Simulation summary

r2SCAN gives the Sc8C2N3 (100) surface (#12) a surface energy per unit area of 0.93 J/m2.